First-principles data

PET-OMat-S (machine-learned potential) predicts that MgGeN2 (P3m1, No. 156) (-1.6% uniaxial strain along [0001]) has a strain energy E_s of 2.621 meV per atom and an applied uniaxial stress (σ > 0 for tension) of -4.136 GPa.

GFN1-xTB (tight binding) gives alpha-Sn (+0.8% uniaxial strain along [001]) a strain energy E_s of 0.246 meV per atom and an applied uniaxial stress (σ > 0 for tension) of 0.272 GPa.